{"compound": "clean NiSi(010) (Pnma setting, b the shortest axis)", "system": "N atom (bonded to N and O, and to Si of the surface) of intact adsorbed N2O, coverage 0.89 per nm²", "method": "RPBE ΔSCF on r2SCAN+rVV10 geometries", "remark": "its lab check passed, but had no case like this; the thin slab distorts; the surface is metastable, as it has a lower form; at best metastable, as a reacted form is lower; a bond of the surface opens", "N 1s core-electron binding energy (CEBE) from EF on a scale anchored to one measured line [eV]": 399.55}
{"compound": "α-cristobalite SiO2(101) surface with 4.9 Si-H groups per nm²", "system": "reaction Si-H* + Ru(tmm)(CO)3 → Si-Ru(CO)3(tmm·H)* (Ru(tmm)(CO)3 = tricarbonyl(trimethylenemethane)ruthenium), 1.63 nm² cell", "method": "rev-vdW-DF2//r2SCAN+rVV10", "remark": "r2SCAN+rVV10 missed its lab check on barriers", "activation energy Ea referenced to the adsorbed state [eV]": 2.55, "transition-state level, with the zero of energy at the separated reactants [eV]": 2.20}
{"compound": "low-density a-InGaZnO4 (ρ = 4.75 g/cm³)", "system": "Zn atom (bonded to 4 O; 3.94 Å from the defect) at an O vacancy holding one H (charge -1; as H on metal; the missing O was bonded to 2 In and 1 Ga; nearest metals Ga at 1.7 Å, In at 2.6 Å, Ga at 3.2 Å, Zn at 3.3 Å and In at 3.5 Å)", "method": "HSE06 on r2SCAN geometries", "remark": "such values missed their lab check; a learned potential made the glass; it may ionize in a larger cell; metals trap two of the electrons, and in HSE06 such forms are almost never as stable as charge +1", "⁶⁷Zn NMR quadrupolar coupling parameter C_Q [MHz]": 29.7}
{"compound": "aqueous half-reaction [Cu(H2O)6]³⁺ + e⁻ ⇌ [Cu(H2O)6]²⁺", "method": "PBE0-D3(BJ)/SMD//B3LYP-D4 with no outer waters and a literature proton hydration energy", "remark": "the same calculation in ωB97M-V/SMD missed its lab check; the method's mean absolute error on like measurements is 0.38 V", "standard-state reduction potential referenced to SHE [V]": 3.44}
{"compound": "NH2/H-terminated AlN(10-10) (one NH2 on each surface Al, one H on each surface N)", "system": "band of the N-H stretch of hydrogen-bonded NH bonded to three Al (one mode per cell) at the reacting site after the step N-H* + Hf(NEtMe)4 → N-Hf(NEtMe)3* + HNEtMe, 0.9 nm² cell", "method": "r2SCAN+rVV10", "remark": "noisy force constants; the product may have lower forms", "ν̃_harm [1/cm]": 3197, "ν̃_harm with H replaced by ²H [1/cm]": 2335}
{"compound": "clean Co(0001) surface", "system": "reaction MoOCl4 → MoCl4* + O*, 0.84 nm² cell", "method": "RPBE//r2SCAN+rVV10", "remark": "not checked against measurements; other bonds change too; the path was followed in a higher electronic state", "energy change from isolated reactants to adsorbed products, surface annealed [eV]": -1.02}
{"compound": "a-InGaZnO (In:Ga:Zn = 2:1:2)", "system": "O atom (bonded to 3 In and 1 Zn; 2.74 Å from the defect) at an O vacancy (charge 0; the missing O was bonded to 2 In and 2 Zn; nearest metals Zn at 1.6 Å, Zn at 1.7 Å, In at 1.9 Å, In at 2.6 Å and Ga at 3.4 Å)", "method": "LAK on r2SCAN geometries", "remark": "such values missed their lab check; a learned potential made the glass", "C_Q(¹⁷O) [MHz]": -1.67}
{"compound": "the gas-phase reaction CoCp(C2H4)2 → CoCp(C2H4) + C2H4", "method": "a collision-limit estimate on PBE0-D3(BJ)", "remark": "not checked against measurements; at the collision or kT/h limit", "log10 of the upper limit to the high-pressure-limit rate constant (s⁻¹) at 200 °C": 13.0, "log10 of the upper limit to the high-pressure-limit rate constant (s⁻¹) at 300 °C": 13.1, "log10 of the upper limit to the high-pressure-limit rate constant (s⁻¹) at 400 °C": 13.1}
{"compound": "amorphous HfO2 with 6.7 OH/nm²", "system": "reaction O-H* + Hf(NEtMe)4 → O-Hf(NEtMe)3* + HNEtMe (Hf(NEtMe)4 = tetrakis(ethylmethylamido)hafnium) at a full inhibitor layer of bis(dimethylamino)dimethylsilane (bound by SiMe2(NMe2)2 + H* → SiC4H12N* + C2H7N; 1.7 per nm²), less one molecule per cell,, 1.19 nm² cell, gas at 10 Pa", "method": "transition-state theory on optB88-vdW//r2SCAN+rVV10", "remark": "not checked against measurements; crowded by its periodic images; one patch of a glass that a learned potential made; other bonds change too; with estimated vibrations", "log10(r_net / s⁻¹) per site at 150 °C, competing reactions neglected": 4.1, "log10(r_net / s⁻¹) per site at 250 °C, competing reactions neglected": 4.1, "log10(r_net / s⁻¹) per site at 350 °C, competing reactions neglected": 4.0}
{"compound": "hydroxylated bixbyite In2O3(111) with 3.4 bridging OH/nm²", "system": "reaction O-H* + InMe3 → O-InMe2* + CH4 (first ligand exchange), 1.78 nm² cell", "method": "r2SCAN+rVV10", "remark": "not checked against measurements", "E_ads before reaction (negative = bound) [eV]": -1.56, "energy of reaction between isolated reactants and isolated products [eV]": -1.34, "reaction energy for the lowest-energy site found, between separated reactants and separated products [eV]": -2.13, "reaction energy ΔE, separated reactants → adsorbed products (before desorption) [eV]": -1.62, "energy required to desorb the gaseous product [eV]": 0.29}
{"compound": "Sr substituting for Al at the 180° domain wall on (11-20) in wurtzite AlN", "system": "the armchair inversion boundary, charge -1, one defect per 107 Å² of wall, wall moving held flat", "method": "LDA on r2SCAN+rVV10 geometries", "remark": "not checked against measurements; uncorrected for its images' field, which can attract the wall", "energy barrier for the DW to step through the point defect, easy direction of motion [eV]": 1.822, "Eb (wall step through the defect, harder direction) [eV]": 1.822, "highest overall energy barrier for domain-wall motion past the defect in the easier direction [eV]": 2.215, "maximum cumulative energy rise as the domain wall passes the defect, harder direction [eV]": 2.216}
{"compound": "a-InGaZnO (In:Ga:Zn = 5:1:6)", "system": "O atom (bonded to 3 In; 3.79 Å from the defect) at an O vacancy (charge +2; the missing O was bonded to 4 In; nearest metals In at 1.8 Å, In at 2.2 Å, In at 2.2 Å, In at 2.8 Å and In at 3.6 Å)", "method": "LAK on r2SCAN geometries", "remark": "such values missed their lab check; a learned potential made the glass; includes a lasting rearrangement of the glass", "C_Q(¹⁷O) [MHz]": 3.78}